Simulation summary

C14H14O3 (P-1)
functional: r2SCAN+rVV10
shear modulus: 6.2 GPa
elastic modulus (E): 16.2 GPa
transverse contraction ratio: 0.31
mass per unit volume: 1.49 g/cc
bulk modulus −V(∂P/∂V): 13.5 GPa
universal anisotropy index (5G_V/GR + KV/KR − 6): 2.2

TaMo intermetallic (Cmmm)
functional: DFT (r2SCAN)
shear modulus: 78.2 GPa
elastic modulus (E): 211 GPa
transverse contraction ratio: 0.35
mass per unit volume: 13.8 g/cc
bulk modulus −V(∂P/∂V): 234 GPa
universal anisotropy index (5G_V/GR + KV/KR − 6): 0.80

CaCuP2 (Cmcm)
functional: DFT (r2SCAN)
shear modulus: 32.6 GPa
elastic modulus (E): 86.9 GPa
transverse contraction ratio: 0.33
mass per unit volume: 3.96 g/cc
bulk modulus −V(∂P/∂V): 85.4 GPa
universal anisotropy index (5G_V/GR + KV/KR − 6): 1.9

GdOSi (R-3m)
functional: DFT (r2SCAN)
shear modulus: 66.9 GPa
elastic modulus (E): 167 GPa
transverse contraction ratio: 0.24
mass per unit volume: 6.25 g/cc
bulk modulus −V(∂P/∂V): 108 GPa
universal anisotropy index (5G_V/GR + KV/KR − 6): 0.08

calcium magnesium niobium nitride (Ca4MgNb3N8) (R-3m)
functional: DFT (r2SCAN)
shear modulus: 139 GPa
elastic modulus (E): 334 GPa
transverse contraction ratio: 0.20
mass per unit volume: 4.91 g/cc
bulk modulus −V(∂P/∂V): 186 GPa
universal anisotropy index (5G_V/GR + KV/KR − 6): 0.02

HfSe3 (P21/m)
functional: r2SCAN+rVV10
shear modulus: 24.4 GPa
elastic modulus (E): 60.6 GPa
transverse contraction ratio: 0.24
mass per unit volume: 7.30 g/cc
bulk modulus −V(∂P/∂V): 35.3 GPa
universal anisotropy index (5G_V/GR + KV/KR − 6): 2.3

As4BrO6Tl (P6/mmm)
functional: r2SCAN+rVV10
shear modulus: 24.6 GPa
elastic modulus (E): 63.1 GPa
transverse contraction ratio: 0.28
mass per unit volume: 5.26 g/cc
bulk modulus −V(∂P/∂V): 34.6 GPa
universal anisotropy index (5G_V/GR + KV/KR − 6): 5.1

magnesium vanadium oxide (MgV2O4) (P-1)
functional: r2SCAN+U
shear modulus: 85.1 GPa
elastic modulus (E): 214 GPa
transverse contraction ratio: 0.26
mass per unit volume: 4.29 g/cc
bulk modulus −V(∂P/∂V): 146 GPa
universal anisotropy index (5G_V/GR + KV/KR − 6): 0.33
observed: MgV2O4 (spinel, Fd-3m): density = 4.246 g/cm³ (X-ray density)